1. Zr4IrRhCo2 (Amm2, No. 38): DFT (PBEsol) heat of formation -0.56 eV/atom
2. Mg2GeSiP4 (I-4): PET-OMat-S (machine-learned potential) heat of formation -0.38 eV/atom
3. Zr4MoN5 (R-3m): WC (remark: doubtful: it includes the strain energy of another functional's geometry) heat of formation -1.61 eV/atom
4. Nb2MoIr (Fm-3m, No. 225): r2SCAN meta-GGA heat of formation -0.34 eV/atom
5. cubic Laves phase PuPt2: r2SCAN meta-GGA heat of formation -1.01 eV/atom [experimental value: formation enthalpy -190 kJ/mol (298 K, Knudsen effusion mass spectrometry)]
6. Sr3Ta2TiO9 (P-3m1, No. 164): DFT-LDA heat of formation -3.57 eV/atom
7. Ta8Ru3In (P4/mmm, No. 123): DFT-LDA (remark: doubtful: it includes the strain energy of another functional's geometry) heat of formation -0.09 eV/atom
8. Ba2Pd4AuBi3 (P-4m2, No. 115): DFT (PBEsol) heat of formation -0.59 eV/atom